First-principles data

PBEsol ΔSCF on r²SCAN+rVV10 geometries gives a surface O atom (bonded to 2 Hf, and to Al of the adsorbate; 0.2 Å below the adsorbate-free surface's top heavy atom) beside intact adsorbed AlCl3 on hydroxylated monoclinic HfO2(001), with 7.6 bridging OH per nm² (coverage 0.95 per nm²) (remark: its lab check passed, but had no case like this; at best metastable, as a reacted form is lower) a core-level O 1s binding energy (from the vacuum level of the adsorbate-free surface, calibrated to one measured line) of 535.81 eV and a core-level O 1s binding-energy shift (relative to the substrate's own line) of 0.40 eV.